[PET-OMat-S (machine-learned potential)] Ag2AlInTe4 (C2): ΔH_mix relative to AgInTe2 (I-42d) and AgAlTe2 (I-42d) = -0.342 meV per atom